Task: estimate the DFT-PBEsol result for Ni3Pd3AgBi in Amm2.
Answer: energy of mixing from Pd6AgBi and Ni6AgBi in the P4/mmm structure 32.86 meV/atom, Poisson's ratio (Hill average) 0.375, longitudinal speed of sound in a polycrystal 4.401 km/s, transverse speed of sound in a polycrystal 1.966 km/s and elastic Debye temperature 271.6 K